Computed values

Calculations on K₂LiTlSb₂ (Ibam) with r2SCAN+rVV10 yield a Drude plasma energy ħΩ_p of 0.47 eV, a root-mean-square Fermi velocity of 1.91 ×10⁵ m/s, a ρ·λ of 466 ×10⁻¹⁶ Ω m², a min. plasma freq. of 0.21 eV, a largest principal value of ω_p of 0.60 eV and a product of bulk resistivity and mean free path (ρ_0λ) along the optimal axis of 309 ×10⁻¹⁶ Ω m².

Calculations on ScAg6Zn5 (Cmmm) with r2SCAN meta-GGA yield a Drude plasma energy ħΩ_p of 5.03 eV, a root-mean-square Fermi velocity of 7.05 ×10⁵ m/s, a ρ·λ of 14.6 ×10⁻¹⁶ Ω m², a min. plasma freq. of 4.48 eV, a largest principal value of ω_p of 5.79 eV and a product of bulk resistivity and mean free path (ρ_0λ) along the optimal axis of 11.9 ×10⁻¹⁶ Ω m².

With r2SCAN+rVV10, we obtain for Y₃AlSe₂ (Immm) a Drude plasma energy ħΩ_p of 2.79 eV, a root-mean-square Fermi velocity of 6.10 ×10⁵ m/s, a ρ·λ of 39.0 ×10⁻¹⁶ Ω m², a min. plasma freq. of 2.53 eV, a largest principal value of ω_p of 2.97 eV and a product of bulk resistivity and mean free path (ρ_0λ) along the optimal axis of 33.4 ×10⁻¹⁶ Ω m².

With r2SCAN meta-GGA, we obtain for Gd3Mg2Au3In (Amm2) a Drude plasma energy ħΩ_p of 2.28 eV, a root-mean-square Fermi velocity of 2.69 ×10⁵ m/s, a ρ·λ of 31.1 ×10⁻¹⁶ Ω m², a min. plasma freq. of 1.93 eV, a largest principal value of ω_p of 2.74 eV and a product of bulk resistivity and mean free path (ρ_0λ) along the optimal axis of 22.5 ×10⁻¹⁶ Ω m².

With r2SCAN meta-GGA, we obtain for Nd₂Tl (P6₃/mmc) a Drude plasma energy ħΩ_p of 2.62 eV, a root-mean-square Fermi velocity of 3.24 ×10⁵ m/s, a ρ·λ of 25.3 ×10⁻¹⁶ Ω m², a min. plasma freq. of 2.56 eV, a largest principal value of ω_p of 2.66 eV and a product of bulk resistivity and mean free path (ρ_0λ) along the optimal axis of 25.1 ×10⁻¹⁶ Ω m².

With r2SCAN+rVV10, we obtain for La₆As₅S (C2/m) a Drude plasma energy ħΩ_p of 2.82 eV, a root-mean-square Fermi velocity of 6.50 ×10⁵ m/s, a ρ·λ of 40.5 ×10⁻¹⁶ Ω m², a min. plasma freq. of 2.73 eV, a largest principal value of ω_p of 2.93 eV and a product of bulk resistivity and mean free path (ρ_0λ) along the optimal axis of 37.0 ×10⁻¹⁶ Ω m².

Calculations on YNiSn (P6̄2m) with r2SCAN meta-GGA yield a Drude plasma energy ħΩ_p of 2.86 eV, a root-mean-square Fermi velocity of 4.17 ×10⁵ m/s, a ρ·λ of 25.6 ×10⁻¹⁶ Ω m², a min. plasma freq. of 2.39 eV, a largest principal value of ω_p of 3.64 eV and a product of bulk resistivity and mean free path (ρ_0λ) along the optimal axis of 15.1 ×10⁻¹⁶ Ω m².

With r2SCAN meta-GGA, we obtain for Sc₃CoAl₃Si₂ (P6̄2m) a Drude plasma energy ħΩ_p of 2.86 eV, a root-mean-square Fermi velocity of 4.16 ×10⁵ m/s, a ρ·λ of 26.3 ×10⁻¹⁶ Ω m², a min. plasma freq. of 2.78 eV, a largest principal value of ω_p of 3.02 eV and a product of bulk resistivity and mean free path (ρ_0λ) along the optimal axis of 21.6 ×10⁻¹⁶ Ω m².

With r2SCAN meta-GGA, we obtain for Ti₃MnAl₂ (Cmmm) a Drude plasma energy ħΩ_p of 2.00 eV, a root-mean-square Fermi velocity of 2.28 ×10⁵ m/s, a ρ·λ of 30.6 ×10⁻¹⁶ Ω m², a min. plasma freq. of 1.71 eV, a largest principal value of ω_p of 2.24 eV and a product of bulk resistivity and mean free path (ρ_0λ) along the optimal axis of 24.3 ×10⁻¹⁶ Ω m².

Calculations on Cu₇Ag (Cmmm) with r2SCAN meta-GGA yield a Drude plasma energy ħΩ_p of 8.88 eV, a root-mean-square Fermi velocity of 11.4 ×10⁵ m/s, a ρ·λ of 7.24 ×10⁻¹⁶ Ω m², a min. plasma freq. of 8.83 eV, a largest principal value of ω_p of 8.92 eV and a product of bulk resistivity and mean free path (ρ_0λ) along the optimal axis of 7.15 ×10⁻¹⁶ Ω m².

Calculations on ScTiNb (P4/nmm) with r2SCAN meta-GGA yield a Drude plasma energy ħΩ_p of 2.83 eV, a root-mean-square Fermi velocity of 2.76 ×10⁵ m/s, a ρ·λ of 17.6 ×10⁻¹⁶ Ω m², a min. plasma freq. of 1.45 eV, a largest principal value of ω_p of 3.31 eV and a product of bulk resistivity and mean free path (ρ_0λ) along the optimal axis of 13.2 ×10⁻¹⁶ Ω m².

With r2SCAN meta-GGA, we obtain for La₃Pt₄Si₄ (Immm) a Drude plasma energy ħΩ_p of 3.61 eV, a root-mean-square Fermi velocity of 4.21 ×10⁵ m/s, a ρ·λ of 16.8 ×10⁻¹⁶ Ω m², a min. plasma freq. of 2.94 eV, a largest principal value of ω_p of 3.97 eV and a product of bulk resistivity and mean free path (ρ_0λ) along the optimal axis of 13.9 ×10⁻¹⁶ Ω m².